{"compound": "Ti6NbIr5", "space_group": "Cmmm", "method": "DFT (r2SCAN)", "states at Fermi level with spin-orbit coupling [per eV per atom]": 0.48, "cohesive energy with spin-orbit coupling [eV/atom]": 6.37}
{"compound": "SrAgMnCl6", "space_group": "P-31c", "method": "r2SCAN+U+rVV10", "electrons per atom (filled shells, Ag 4d)": 9.7, "band centre from the Fermi level (filled shells, Ag 4d) [eV]": -2.59, "electrons per atom (filled shells, Mn 3d)": 5.1, "band centre from the Fermi level (filled shells, Mn 3d) [eV]": -3.66, "electrons per atom (filled shells, Cl 3p)": 5.6, "band centre from the Fermi level (filled shells, Cl 3p) [eV]": -2.47}
{"compound": "InPmK2Cl6", "space_group": "R3, #146", "method": "r2SCAN+rVV10", "mean electron effective mass [m_e]": 3.10}
{"compound": "Ba2NpSe2S2", "space_group": "I4/mmm", "method": "r2SCAN+rVV10", "mean Bader basin volume (Ba) [Å³]": 29.4, "mean Bader basin volume (Np) [Å³]": 18.2, "mean Bader basin volume (Se) [Å³]": 44.0, "mean Bader basin volume (S) [Å³]": 28.2}